Task: estimate the vdW-DF-cx result for a Rh dopant on a vanadium site in paramontroseite VO2 in Pnma, no. 62 (sublattice concentration 1/8) (remark: doubtful: it includes the strain energy of another functional's geometry).
Answer: substitution energy E_sub 4.56 eV